Computed values

crystal & symmetry & case & theory & remark & C$_{Q}$(⁴⁷Ti) [MHz] \\
\hline
anatase TiO2 & I41/amd & Fe on Ti's site, charge -2, spin 2, about D2d symmetry, nucleus: Ti with 6 O at 1.83 to 2.00 Å, 3.75 Å from the atom with the most spin, mean of 4 alike & PBEsol on HSE06 geometries & not checked against measurements & -23.5 \\